DFT results

With ωB97M-V//ωB97X-D3(BJ), we obtain for gaseous Hf(MeCp)(NMe2)2 (name: bis(dimethylamido)(methylcyclopentadienyl)hafnium) a change in the cation's energy on relaxing from the neutral's geometry of -0.27 eV.
Calculations on gaseous Sr(O2CH)2 (name: bis(formato)strontium) with ωB97M-V//ωB97X-D3(BJ) yield a change in the cation's energy on relaxing from the neutral's geometry (the cation is rearranged) of -0.96 eV.